DFT results

r2SCAN gives NiTeSe2 (space group R-3m, No. 166) an elastic constant (C11) of 80.2 GPa, an elastic constant (C12) of 65.7 GPa, an elastic constant (C13) of 44.0 GPa, an elastic constant (C33) of 178 GPa, an elastic constant (C44) of 5.1 GPa and an elastic constant (C14) of 3.5 GPa. r²SCAN+rVV10 predicts that C14H18N12O8Zn (space group P-1) has an elastic constant (C45) of -5.1 GPa, an elastic constant (C46) of 0.2 GPa and an elastic constant (C56) of 2.8 GPa. r2SCAN predicts that the praseodymium ruthenium oxide Pr3RuO7 (space group Amm2, No. 38) has an elastic constant (C44) of 71.7 GPa, an elastic constant (C55) of 53.4 GPa and an elastic constant (C66) of 86.7 GPa. r2SCAN predicts that the Lu-Co-Sn compound LuCoSn (space group Pnma, No. 62) has an elastic constant (C44) of 53.4 GPa, an elastic constant (C55) of 58.5 GPa and an elastic constant (C66) of 54.6 GPa.